{"compound": "rocksalt Al0.75Sc0.25N co-doped with 8.33% Be on the cation sublattice and 8.33% O on the anion sublattice", "system": "0 GPa, Al32Sc12Be4N44O4 quasirandom supercell, single configuration", "method": "r²SCAN+rVV10", "effective coordination number of Al": 5.8, "mean bond length of Al [Å]": 2.043, "effective coordination number of Sc": 5.9, "mean bond length of Sc [Å]": 2.147, "effective coordination number of Be": 3.0, "mean bond length of Be [Å]": 1.741}
{"compound": "iridium oxide", "space_group": "P4_2/mnm", "system": "Sn in an interstitial position", "method": "optB86b-vdW on r²SCAN geometries", "remark": "not checked against measurements; it pushes an atom of Ir off its site", "solution energy (against bulk Sn) [eV]": 4.42}
{"compound": "out-diffusion of S at the ε-TaN(10-11) surface terminated by N", "system": "1.2 S/nm², subsurface (2.15–4.3 Å) → surface, most stable sites", "method": "r²SCAN+rVV10 on rescaled rev-vdW-DF2 geometries", "remark": "not checked against measurements; the saddle leads to a state with a displaced host atom; not the effective barrier, as the route passes a lower minimum that would trap the atom", "energy of the saddle point relative to the starting site (without zero-point energy) [eV]": 0.99}
{"compound": "clean m-ZrO2(-111)", "system": "N atom (bonded to 2 C and Sn; one of 2 alike) of intact adsorbed Sn(NMe2)4, adsorbate coverage of 0.75 per nm²", "method": "r²SCAN ΔSCF on r²SCAN+rVV10 geometries", "remark": "its lab check passed, but had no case like this", "core-level N 1s binding energy (from the vacuum level of the adsorbate-free surface, calibrated to one measured line) [eV]": 402.32}
{"compound": "O vacancy near the interface of orthorhombic Hf0.5Zr0.5O2(100) on amorphous Al2O3", "system": "at a depth of 0.1 Å in amorphous Al2O3 from interface 2, with 2 Al, 1 Hf and 1 Zr nearest neighbors", "method": "HISS", "remark": "one site in one model; a metastable level in HSE06; a lower structure may be missing; the same calculation in HSE06 missed its lab check", "transition level above valence band of orthorhombic Hf0.5Zr0.5O2 (+2/+1) [eV]": 5.12}
{"compound": "zinc-blende GaSb", "space_group": "F-43m", "system": "vacancy of Ga, net spin 1 μB at charge -2 and 0 μB at charge -3", "method": "HISS", "remark": "this method missed its lab check", "transition level above valence band (-2/-3) [eV]": 0.57, "transition level below conduction band (-2/-3) [eV]": 0.51}
{"compound": "Si-O scission by HOAc (aqueous, SiO2 modeled as the cluster SiF3-OSiH3)", "system": "with 3 extra explicit water molecules and 1 M etchant, via an associative route other than the lowest route identified", "method": "PBE0-D3(BJ)/SMD//B3LYP-D4", "remark": "this method missed its lab check; a structure keeps a stray imaginary mode", "Gibbs energy barrier at 25 °C (largest rise from the reactants or any minimum reached first) [kJ/mol]": 60.8}
{"compound": "niobium nitride", "space_group": "Fm-3m", "system": "under (110)[001] shear, all other stress components relaxed", "method": "DFT-r2SCAN", "remark": "in r2SCAN the structure is unstable, or nearly so, even before it's strained", "volume change (at 35% shear strain) [%]": -0.2, "volume change (at 38.5% shear strain) [%]": -0.2, "volume change (at 42% shear strain) [%]": -0.1, "volume change (at 45.5% shear strain) [%]": 0.3, "volume change (at 47.2% shear strain) [%]": 0.5, "volume change (at 48.1% shear strain) [%]": 0.8}
{"compound": "product complex of the gas-phase protolysis MnCp2 + CH3SH → Mn(CH3S)Cp + CpH", "system": "sextet", "method": "ωB97X-D3(BJ)", "Mn-C distance (bond that the reaction breaks) [Å]": 2.70, "Mn-C Mayer bond order (bond that the reaction breaks)": 0.37, "H-S distance (bond that the reaction breaks) [Å]": 2.57, "H-S Mayer bond order (bond that the reaction breaks)": 0.02, "Mn-S distance (bond that the reaction forms) [Å]": 2.30, "Mn-S Mayer bond order (bond that the reaction forms)": 0.97}
{"compound": "wurtzite aluminum nitride", "space_group": "P6_3mc", "system": "complex formed by O incorporated on the N sublattice and a vacancy on the Al sublattice, charge 0, Cs symmetry, atom: the defect's O, with 3 Al as neighbours", "method": "HSE06 at r²SCAN's lattice", "remark": "the ground state's spin is unsure", "single-atom (Einstein) wavenumber (stiffest axis, with all other atoms held) [cm-1]": 613}
{"compound": "(111) facet of Y2O3 in the bixbyite structure, hydroxylated to 3.1 bridging OH per nm²", "system": "surface Y atom (bonded to 5 O, and to 2 O of the adsorbate; 1.4 Å below the adsorbate-free surface's top heavy atom) beside reacted acetylacetone (enol) (split into C5H7O2 (on Y) and H (on O)), adsorbate coverage of 0.52 per nm²", "method": "r²SCAN ΔSCF on r²SCAN+rVV10 geometries", "remark": "its lab check passed, but had no case like this; other products may be lower; less sure for a transition metal in a compound", "core-level Y 3d5/2 binding-energy shift (relative to the substrate's own line) [eV]": 0.66, "initial-state part of the Y 3d5/2 shift (relative to the substrate's own line) [eV]": 0.63, "final-state (screening) part of the Y 3d5/2 shift (relative to the substrate's own line) [eV]": 0.03}
{"compound": "Ru(0001), with a quarter layer of O in hcp hollows (2×2)", "system": "recoil ejection of O from the surface, outward normal impulse on an outermost oxygen atom bound to the surface via 3 ruthenium neighbors, recoil energy 6.322 eV, one trajectory in a 1.01 nm² simulation cell at 0 K", "method": "r²SCAN molecular dynamics", "kinetic energy of the O along the normal (at 6.41 fs) [eV]": 4.88, "kinetic energy of the O along the normal (at 14.41 fs) [eV]": 2.47, "kinetic energy of the O along the normal (at 26.23 fs) [eV]": 1.14, "kinetic energy of the O along the normal (at 39.73 fs) [eV]": 0.70, "kinetic energy of the O along the normal (at 60.73 fs) [eV]": 0.48}